First-principles data

Within r²SCAN, Cu3 In4 N5 Sr8 in Immm, No. 71 is found to have a Sr 4d contribution to N(EF) in states per eV per Sr atom of 0.092, a Cu 3d contribution to N(EF) in states per eV per Cu atom of 0.027, an In 5s contribution to N(EF) in states per eV per In atom of 0.019, an In 5p contribution to N(EF) in states per eV per In atom of 0.40 and a N 2p contribution to N(EF) in states per eV per N atom of 0.055.

Within r²SCAN, Zr3Zn2Al in Cmmm is found to have a Zr 4d contribution to N(EF) in states per eV per Zr atom of 0.94, a Zn 3d contribution to N(EF) in states per eV per Zn atom of 0.009 and an Al 3p contribution to N(EF) in states per eV per Al atom of 0.13.

Within r²SCAN, In1 Mo1 Nb14 in P4/mmm, No. 123 is found to have a Nb 4d contribution to N(EF) in states per eV per Nb atom of 1.06, a Mo 4d contribution to N(EF) in states per eV per Mo atom of 0.73, an In 5s contribution to N(EF) in states per eV per In atom of 0.077 and an In 5p contribution to N(EF) in states per eV per In atom of 0.35.

Within r²SCAN, TiTa2Mo6 in P-31m is found to have a Ti 3d contribution to N(EF) in states per eV per Ti atom of 1.17, a Ta 5d contribution to N(EF) in states per eV per Ta atom of 0.50 and a Mo 4d contribution to N(EF) in states per eV per Mo atom of 0.44.

Within r²SCAN, Ag1 In2 Mg6 in C2/m, No. 12 is found to have an Ag 4d contribution to N(EF) in states per eV per Ag atom of 0.041, an In 5s contribution to N(EF) in states per eV per In atom of 0.071 and an In 5p contribution to N(EF) in states per eV per In atom of 0.50.

Pt1 Rh3 Ru2 in Cmcm, No. 63 was studied in r²SCAN, where its Ru 4d contribution to N(EF) in states per eV per Ru atom equals 1.12, its Rh 4d contribution to N(EF) in states per eV per Rh atom equals 1.07 and its Pt 5d contribution to N(EF) in states per eV per Pt atom equals 0.71.

Within r²SCAN, C5 Hf8 in R-3m, No. 166 is found to have a Hf 5d contribution to N(EF) in states per eV per Hf atom of 0.43 and a C 2p contribution to N(EF) in states per eV per C atom of 0.058.

Within r²SCAN, TiCrP in Pnma is found to have a Ti 3d contribution to N(EF) in states per eV per Ti atom of 0.36, a Cr 3d contribution to N(EF) in states per eV per Cr atom of 0.36 and a P 3p contribution to N(EF) in states per eV per P atom of 0.038.

P2 Rh3 in P-4m2, No. 115 was studied in r²SCAN, where its Rh 4d contribution to N(EF) in states per eV per Rh atom equals 0.50 and its P 3p contribution to N(EF) in states per eV per P atom equals 0.23.

Within r²SCAN, Al4 Ca1 Ir1 in Pmma, No. 51 is found to have a Ca 3d contribution to N(EF) in states per eV per Ca atom of 0.20, an Ir 5d contribution to N(EF) in states per eV per Ir atom of 0.21 and an Al 3p contribution to N(EF) in states per eV per Al atom of 0.22.

YSc2Te4 in C2/m was studied in r2SCAN+rVV10, where its Y 4d contribution to N(EF) in states per eV per Y atom equals 0.90, its Sc 3d contribution to N(EF) in states per eV per Sc atom equals 1.11, its Te 5s contribution to N(EF) in states per eV per Te atom equals 0.003 and its Te 5p contribution to N(EF) in states per eV per Te atom equals 0.063.

Within r²SCAN, C1 N1 S2 Sc4 in P-3m1, No. 164 is found to have a Sc 3d contribution to N(EF) in states per eV per Sc atom of 0.49, a C 2p contribution to N(EF) in states per eV per C atom of 0.027, a N 2p contribution to N(EF) in states per eV per N atom of 0.035 and a S 3p contribution to N(EF) in states per eV per S atom of 0.037.

Ga1 Hf3 in Pm-3m, No. 221 was studied in r²SCAN, where its Hf 5d contribution to N(EF) in states per eV per Hf atom equals 0.78, its Ga 4s contribution to N(EF) in states per eV per Ga atom equals 0.022 and its Ga 4p contribution to N(EF) in states per eV per Ga atom equals 0.26.

ScPt3In2 in Cmmm was studied in r²SCAN, where its Sc 3d contribution to N(EF) in states per eV per Sc atom equals 0.29, its Pt 5d contribution to N(EF) in states per eV per Pt atom equals 0.19, its In 5s contribution to N(EF) in states per eV per In atom equals 0.054 and its In 5p contribution to N(EF) in states per eV per In atom equals 0.22.

Fe7 Ga2 Sc3 in R-3m, No. 166 was studied in r²SCAN, where its Sc 3d contribution to N(EF) in states per eV per Sc atom equals 0.33, its Fe 3d contribution to N(EF) in states per eV per Fe atom equals 0.60, its Ga 4s contribution to N(EF) in states per eV per Ga atom equals 0.027 and its Ga 4p contribution to N(EF) in states per eV per Ga atom equals 0.31.

Ca3 Rh1 in Pnma, No. 62 was studied in r²SCAN, where its Ca 3d contribution to N(EF) in states per eV per Ca atom equals 0.36 and its Rh 4d contribution to N(EF) in states per eV per Rh atom equals 0.26.

Mo1 W6 Zr1 in P4/mmm, No. 123 was studied in r²SCAN, where its Zr 4d contribution to N(EF) in states per eV per Zr atom equals 0.28, its W 5d contribution to N(EF) in states per eV per W atom equals 0.35 and its Mo 4d contribution to N(EF) in states per eV per Mo atom equals 0.22.

Ca2 Ga1 Ge4 Rh3 in P-4m2, No. 115 was studied in r²SCAN, where its Ca 3d contribution to N(EF) in states per eV per Ca atom equals 0.36, its Rh 4d contribution to N(EF) in states per eV per Rh atom equals 0.68, its Ga 4s contribution to N(EF) in states per eV per Ga atom equals 0.039, its Ga 4p contribution to N(EF) in states per eV per Ga atom equals 0.20, its Ge 4s contribution to N(EF) in states per eV per Ge atom equals 0.039 and its Ge 4p contribution to N(EF) in states per eV per Ge atom equals 0.46.

Ga4 Mn1 Rh5 in P4/mmm, No. 123 was studied in r²SCAN, where its Mn 3d contribution to N(EF) in states per eV per Mn atom equals 0.12, its Rh 4d contribution to N(EF) in states per eV per Rh atom equals 0.22, its Ga 4s contribution to N(EF) in states per eV per Ga atom equals 0.039 and its Ga 4p contribution to N(EF) in states per eV per Ga atom equals 0.095.

As2 Ga2 K3 in Immm, No. 71 was studied in r2SCAN+rVV10, where its Ga 4s contribution to N(EF) in states per eV per Ga atom equals 0.001, its Ga 4p contribution to N(EF) in states per eV per Ga atom equals 0.48, its As 4s contribution to N(EF) in states per eV per As atom equals 0.002 and its As 4p contribution to N(EF) in states per eV per As atom equals 0.31.

Within r²SCAN, Fe2 Ru1 Ta1 in P4mm, No. 99 is found to have a Ta 5d contribution to N(EF) in states per eV per Ta atom of 0.17, a Fe 3d contribution to N(EF) in states per eV per Fe atom of 0.15 and a Ru 4d contribution to N(EF) in states per eV per Ru atom of 0.28.

Within r2SCAN+rVV10, Ba3 O7 Ru2 in Cmmm, No. 65 is found to have a Ba 5d contribution to N(EF) in states per eV per Ba atom of 0.023, a Ru 4d contribution to N(EF) in states per eV per Ru atom of 0.67 and an O 2p contribution to N(EF) in states per eV per O atom of 0.080.

Ir1 La4 Pt2 in C2/m, No. 12 was studied in r²SCAN, where its La 5d contribution to N(EF) in states per eV per La atom equals 0.67, its La 4f contribution to N(EF) in states per eV per La atom equals 0.075, its Ir 5d contribution to N(EF) in states per eV per Ir atom equals 0.15 and its Pt 5d contribution to N(EF) in states per eV per Pt atom equals 0.070.

Within r²SCAN, Fe1 Sc1 Si2 Zr1 in C2/m, No. 12 is found to have a Sc 3d contribution to N(EF) in states per eV per Sc atom of 0.43, a Zr 4d contribution to N(EF) in states per eV per Zr atom of 0.60, a Fe 3d contribution to N(EF) in states per eV per Fe atom of 0.71 and a Si 3p contribution to N(EF) in states per eV per Si atom of 0.10.

As3 S2 Te1 Y6 in C2/m, No. 12 was studied in r²SCAN, where its Y 4d contribution to N(EF) in states per eV per Y atom equals 0.55, its As 4s contribution to N(EF) in states per eV per As atom equals 0.004, its As 4p contribution to N(EF) in states per eV per As atom equals 0.073, its Te 5s contribution to N(EF) in states per eV per Te atom equals 0.004, its Te 5p contribution to N(EF) in states per eV per Te atom equals 0.090 and its S 3p contribution to N(EF) in states per eV per S atom equals 0.064.

Bi1 Mg8 in I4/mmm, No. 139 was studied in r²SCAN, where its Bi 6s contribution to N(EF) in states per eV per Bi atom equals 0.019 and its Bi 6p contribution to N(EF) in states per eV per Bi atom equals 0.26.

Within r²SCAN, Ga1 Mo1 Ni1 in Imma, No. 74 is found to have a Mo 4d contribution to N(EF) in states per eV per Mo atom of 0.76, a Ni 3d contribution to N(EF) in states per eV per Ni atom of 0.68, a Ga 4s contribution to N(EF) in states per eV per Ga atom of 0.018 and a Ga 4p contribution to N(EF) in states per eV per Ga atom of 0.13.

Al1 Nb5 Sb2 in I4/mcm, No. 140 was studied in r²SCAN, where its Nb 4d contribution to N(EF) in states per eV per Nb atom equals 0.62, its Al 3p contribution to N(EF) in states per eV per Al atom equals 0.11, its Sb 5s contribution to N(EF) in states per eV per Sb atom equals 0.005 and its Sb 5p contribution to N(EF) in states per eV per Sb atom equals 0.080.

Within r²SCAN, Mo8 Nb1 Ta2 in C2/m, No. 12 is found to have a Ta 5d contribution to N(EF) in states per eV per Ta atom of 0.39, a Nb 4d contribution to N(EF) in states per eV per Nb atom of 0.36 and a Mo 4d contribution to N(EF) in states per eV per Mo atom of 0.41.

Within r2SCAN+U, As1 Cu1 O6 Pt1 in C2/c, No. 15 is found to have a Cu 3d contribution to N(EF) in states per eV per Cu atom of 0.12, a Pt 5d contribution to N(EF) in states per eV per Pt atom of 0.67, an As 4s contribution to N(EF) in states per eV per As atom of 0.009, an As 4p contribution to N(EF) in states per eV per As atom of 0.017 and an O 2p contribution to N(EF) in states per eV per O atom of 0.29.

Mg9 Pd2 Sr1 in I41/amd, No. 141 was studied in r²SCAN, where its Sr 4d contribution to N(EF) in states per eV per Sr atom equals 1.23 and its Pd 4d contribution to N(EF) in states per eV per Pd atom equals 0.16.

Within r²SCAN, Al2 Ca1 Ga2 Sc1 in P-3m1, No. 164 is found to have a Ca 3d contribution to N(EF) in states per eV per Ca atom of 0.71, a Sc 3d contribution to N(EF) in states per eV per Sc atom of 0.87, a Ga 4s contribution to N(EF) in states per eV per Ga atom of 0.037, a Ga 4p contribution to N(EF) in states per eV per Ga atom of 0.22 and an Al 3p contribution to N(EF) in states per eV per Al atom of 0.32.